{"compound": "Co(EtCp) adsorbed on Co/Si-terminated CoSi2(110)", "method": "rev-vdW-DF2", "shortest interfacial Co–Si bond, adsorbate Co to surface Si [Å]": 2.18, "minimum Co(ads)-Co(surf) bond distance [Å]": 2.51, "maximum C–C bond distance in the adsorbate [Å]": 1.52, "largest Co-C bond length inside the adsorbate [Å]": 2.10}
{"compound": "monoclinic HfO2", "space_group": "P21/c", "system": "Si on Hf's site next to Zr on Hf's site, charge -1, spin 1/2, about C1 symmetry, nucleus: Zr with 7 O at 2.09 to 2.22 Å, part of the defect, 3.33 Å from the atom with the most spin", "method": "DFT-HSE06", "⁹¹Zr quadrupole coupling constant CQ [MHz]": 34.2, "η": 0.87, "integrated spin magnetization in the atom's Voronoi volume [electrons]": 0.007, "d-projected spin magnetization within the atom's PAW sphere [electrons]": 0.005}
{"compound": "the reaction AlH(CH3)2* + CuI* → AlH(CH3)2I* + Cu* on Al/Cu-terminated η2-CuAl(001) (axes b < c < a)", "method": "optB88-vdW//rev-vdW-DF2", "remark": "the same calculation in rev-vdW-DF2 missed its lab check", "energy barrier measured from the isolated adsorbed reactants [eV]": 0.97}
{"compound": "GaSb (space group F-43m) doped with 2.7×10²⁰ cm⁻³ Mg occupying 1.56% of the Ga sublattice", "system": "periodic array of neutral dopants, at the undoped r2SCAN+rVV10 lattice, no spin-orbit coupling", "method": "LAK on r²SCAN geometries", "remark": "the same calculation in HSE06 missed its lab check", "theoretical hole-induced band gap change in the pristine host (jellium model, equal carrier density) [eV]": -0.003, "absorption-edge blueshift for the pristine host with as many holes and a uniform compensating background [eV]": 0.317, "optical effective mass of the undoped host with the same number of holes in a jellium background [m_0]": 0.311, "unscreened Drude plasma frequency of the pure host with equivalent jellium-compensated hole doping [eV]": 1.10}
{"compound": "AlP (F-43m) with Sn on 1.56% of the Al sites (3.8×10²⁰ cm⁻³)", "system": "periodic array of neutral dopants, at the undoped r2SCAN lattice", "method": "DFT-r2SCAN", "remark": "the same calculation in HSE06 missed its lab check", "spin-orbit correction to the optical effective mass m*_opt in a rigid-band model of the pristine host at equal electron density [%]": 0.0}
{"compound": "zirconium disilicide", "space_group": "Cmcm, No. 63", "system": "one O atom captured by the Zr monovacancy, O next to 2 Si, including the vacancy's formation, O taken from H2O with release of H2, removed Zr referred to the pure element", "method": "DFT-r2SCAN", "remark": "not checked against measurements", "energy of solution ΔE_sol (ZPE not included) [eV]": 4.02, "solution energy E_sol including zero-point energy [eV]": 3.79}
{"compound": "Al2O3-covered 4H-SiC(0001)", "system": "O atom (bonded to 3 Al at 1.75 to 1.94 Å; 3.4 Å from the defect's centre; 5.0 Å into the amorphous Al2O3 from the interface at the C face (000-1) of 4H-SiC) at an O vacancy (charge 0; 5.3 Å into the amorphous Al2O3 from the interface at the C face (000-1) of 4H-SiC) in a stack", "method": "PBEsol ΔSCF on HSE06 geometries", "remark": "atoms' shifts narrowly missed their lab check; one small model of the interface", "O 1s CLS vs. mean BE inside defect-free a-Al2O3 [eV]": -0.73, "initial-state part of ΔEB(O 1s) w.r.t. the mean EB of interior sites in amorphous Al2O3 with the defect absent [eV]": -0.67, "total minus initial-state O 1s BE shift, both measured from the mean line inside the amorphous Al2O3 with the defect absent [eV]": -0.06}
{"compound": "α-cristobalite SiO2(101) surface with 4.9 single silanol groups/nm²", "system": "reaction O-InEt2* + H2O → O-InEt(OH)* + C2H6 (co-reactant's ligand exchange; following O-H* + InEt3 → O-InEt2* + C2H6; the grafted In is bonded to one O and one OH of the surface), 1.63 nm² cell", "method": "HSE06-D3(BJ)//r²SCAN+rVV10 with a CCSD(T) cluster correction", "remark": "not checked against measurements", "net energy change from isolated reactants to isolated products [eV]": -0.32, "ΔE (separated reactants → adsorbed products, before desorption) [eV]": -0.63, "energy of desorption of the volatile reaction product [eV]": 0.31}